DFT results

| Compound | Space group | System | Functional | Remark | Result |
|---|---|---|---|---|---|
| orthorhombic ordered Zr0.25Hf0.75O2 | #21 | +2% biaxial strain in the (010) plane | PBEsol | doubtful | hole mass (harmonic mean over directions) 1.671 m_e; energy relative to the unstrained cell 9.632 meV/atom |
| hexagonal ordered Sn0.5Si0.5C | #186 | - | r²SCAN | - | hole mass (harmonic mean over directions) 0.503 m_e |
| tetragonal Ca2O6SnZr | #123 | - | revPBE | - | hole mass (harmonic mean over directions) 1.504 m_e |
| orthorhombic O5Ta2 | #25 | +1% biaxial strain in the (001) plane | PBE | - | hole mass (harmonic mean over directions) 1.868 m_e; energy relative to the unstrained cell 2.579 meV/atom; mean in-plane stress, positive in tension 3.600 GPa |